Zn_Al–Zr_Al in α-alumina (R3̄c) (charge -1, spin 1/2, about C1 symmetry, nucleus: Zn with 6 O at 1.91 to 2.24 Å, part of the defect, 2.82 Å from the atom with the most spin) was studied in hybrid DFT (HSE06) (remark: the isotropic part lacks core polarization), where its ⁶⁷Zn A-tensor principal value closest to zero equals 0.00 MHz, its middle ⁶⁷Zn A-tensor principal value (ordered by magnitude) equals -0.19 MHz and its ⁶⁷Zn HFC tensor eigenvalue of greatest magnitude equals 1.07 MHz.